Compound & Space group & System & observed & Method & Result \\
\hline
CaBiO2Cl & Pnma, orthorhombic & - & - & HSE06+D3 & net spin moment 0.00 Bohr magnetons per atom \\
BeP2 & Pna21, orthorhombic & carriers: electrons & - & full matrix elements in PBEsol, on HSE06's bands & electron mobility calculated with full electron–phonon matrix elements 600 cm² V⁻¹ s⁻¹ \\
PbBi3 & Im-3m, cubic & - & - & r2SCAN+rVV10, from the Fermi surface & average plasma frequency 7.83 eV \\
Cs2CaTe2 & Cmc21, orthorhombic & - & - & HSE06 & theoretical minimum direct band gap 3.02 eV \\
beta-Ga2O3 & C2/m & temperature: 300 & thermal conductivity 21 W/(m K) (β) & PBEsol & PBEsol phonon thermal conductivity in the c direction at 300 K from the Boltzmann transport equation 15.57 W/mK \\
Cu12Bi2Te3 & P3 & - & - & a learned potential, on a structure that the potential relaxed and DFT didn't & mean atomic volume of the structure optimised with a machine-learned potential and not with DFT 18.19 Å³ per atom; MLFF formation energy E_form of the MLFF-optimised structure without DFT re-optimisation 0.017 eV atom⁻¹; MLP-predicted formation energy with respect to competing phases for a structure relaxed by the MLP only, without DFT 78 meV/atom \\
LiFe3AlSi3N8 & P-4, tetragonal & - & - & r²SCAN & formation enthalpy -0.82 eV atom⁻¹ \\
SmBiO3 & R-3 & carriers: electrons & - & PBEsol, with HSE06's band energies & mobility of electrons along the most favourable axis, calculated with full matrix elements 72 cm² V⁻¹ s⁻¹; basal-plane electron mobility (tetragonal, trigonal or hexagonal crystal) 30 cm² V⁻¹ s⁻¹; μn (∥ c) 72 cm² V⁻¹ s⁻¹; electron mobility weighted by the density-of-states effective mass to the power 3/2 28 cm² V⁻¹ s⁻¹; τm (electrons) 16 fs; thermopower magnitude at an electron density of 10¹⁸ cm⁻³ from the same model 410 μV/K \\
kyawthuite (BiSbO4) & - & gap: G0W0 & - & r2SCAN+rVV10 with the gap of G0W0 from r2SCAN, with independent particles & highest principal refractive index n_max (λ → ∞) 2.17; E0 (Wemple-DiDomenico model) 8.9 eV \\
Ba3GaN3 & P63/m, hexagonal & - & - & r2SCAN, quasi-harmonic to first order & αV/3 at 300 K (r2SCAN) 12.3 10⁻⁶/K; average linear thermal expansion coefficient from 300 to 1000 K calculated with r2SCAN 13.0 10⁻⁶/K; thermodynamic Gruneisen parameter γth at T = 300 K from the r2SCAN meta-GGA 0.98; isochoric temperature derivative of pressure at 300 K from r2SCAN 1.55 MPa/K; linear thermal expansion coefficient along the a axis at 300 K (r2SCAN) 10.5 10⁻⁶/K; axial thermal expansivity along b at T = 300 K from r²SCAN 10.5 10⁻⁶/K \\
TiW6Re3 & P4/mmm, tetragonal & - & - & r²SCAN & mean imaginary relative permittivity ε″ due to interband transitions in the 800–2500 nm range 81.5; volume-normalized absorption cross-section of a small spherical particle in water, averaged over λ = 700–1350 nm 4.2 μm² per μm³; volume-normalized absorption cross-section of a small spherical particle in water, averaged over λ = 400–700 nm 10.4 μm² per μm³ \\
HgZnSnS4(101) surface & I-4, tetragonal & - & - & r2SCAN+rVV10 & surface energy per unit area 0.41 J m⁻² \\